r²SCAN run on Mo3WTaP5 in P3m1, #156, neutral Mo-site vacancy (V_{Mo}) (site 1 of 3), 30-atom simulation cell finished: density of states within about 0.4 eV of the Fermi level = 0.342 states/eV per atom
GGA-PBEsol run on NbTaTiC3 in I4mm, #107 finished: elastic constant C33 = 686.6 GPa, elastic constant C44 = 184.2 GPa
DFT-LDA run on Mn2CoNiSb2 in R3m, Pb substituting for Sb (next to 3 Co and 1 Ni), 1 in 8 finished: density of states within about 0.4 eV of the Fermi level = 0.491 states/eV per atom, spin polarisation near the Fermi level = 62.92 %, net spin moment of the cell = 27.25 μB, largest spin moment on one atom = 3.716 μB
HSE run on Al2SeS in P63mc finished: calculated band gap = 2.0 eV
GGA-PBE run on Hf2CO in R-3m finished: lattice constant a = 3.255 Å, lattice constant c = 16.09 Å
GGA-PBEsol run on FeMnKAs2 in Cmme, #67, (110) surface, d_slab = 4.9 Å finished: mean distance to the nearest neighbour = 2.447 Å, distance between the film's outermost nuclei = 3.638 Å, shortest distance between two atoms = 2.238 Å
r²SCAN run on HgZnSSe in R3m, (11-20) surface, 16.3 Å film finished: ionization energy = 5.9 eV
MS2 run on r-BN in R3m, sheet, 2 layers (remark: doubtful) finished: ionization energy = 5.8 eV